low-density a-InGaZnO4 model with ρ = 5.24 g·cm⁻³, O atom (neighbours Ga at 1.85 Å (which has 4 O), Zn at 1.91 Å (3 O), Zn at 2.06 Å (4 O), Zn at 2.08 Å (3 O); 3.04 Å from the defect) at an O vacancy (charge 0; the missing O was bonded to 1 Ga and 3 Zn; nearest metals Ga at 1.6 Å, Zn at 1.7 Å, Zn at 2.5 Å, Zn at 2.6 Å and Zn at 3.7 Å), 1 eV broadening, energy scale calibrated to ZnO's measured peak / r2SCAN with a full core hole (remark: such values missed their lab check; a learned potential made the glass) / rising-edge energy at 0.25 Mb in the O K-edge absorption spectrum: 532.39 eV / E_centroid (O K-edge XAS, 528–548 eV): 538.65 eV / location of the 1st of 4 maxima in the O K-edge absorption cross-section: 533.5 eV / O K-edge NEXAFS peak energy (2nd peak out of 4): 535.6 eV / photon energy at the 3rd of 4 O K-edge absorption maxima: 537.3 eV / photon energy of the 4th of 4 absorption maxima at the oxygen K edge: 544.0 eV